amorphous InGaZnO₄ slab bearing 6.9 OH per square nanometer of surface, band of the O-H stretch of OH bonded to Ga and In (one mode per cell) at the reacting site before the step O-H* + Si(OEt)4 → O-Si(OEt)3* + EtOH, computational cell 1.2 nm² in area
functional: rev-vdW-DF2
remark: one small patch, and a learned potential made the glass
bond length averaged over the stretching bonds: 0.975 Å

α-cristobalite SiO₂(101) with a single-silanol density of 4.9 nm⁻², band of the O-H stretch of weakly hydrogen-bonded OH bonded to Si (the higher in wavenumber of 2 such; 2 modes per cell) at the reacting site before the step O-H* + Hf(MeCp)2Me(OMe) → O-Hf(MeCp)Me(OMe)* + MeCpH, computational cell 1.6 nm² in area
functional: rev-vdW-DF2
bond length averaged over the stretching bonds: 0.976 Å

β-Si₃N₄(0001) with surface densities of 6.0 nm⁻² for NH₂ and 6.0 nm⁻² for NH, band of the symmetric C-H stretch of CH3 bonded to C (2 modes per cell) at the reacting site before the step N-Hf(NH2)(NEtMe)2* + NH3 → N-Hf(NH2)2(NEtMe)* + HNEtMe (earlier: Hf(NEtMe)4 binds at N-H and loses NEtMe as HNEtMe, then NH3 replaces the grafted group's NEtMe with NH2, releasing HNEtMe), computational cell 1.5 nm² in area
functional: PBEsol
bond length averaged over the stretching bonds: 1.104 Å

H/Si(001)-(2×1) (fully covered apart from the reacting sites), band of the symmetric Ge-H stretch of GeH3 bonded to Ge (one mode per cell) at the reacting site after the step Ge2H6(g) → Ge2H5* + H* (at the two atoms of one dimer (bare Ge and bare Ge)), computational cell 2.4 nm² in area
functional: rev-vdW-DF2
remark: the product may have lower forms
bond length averaged over the stretching bonds: 1.542 Å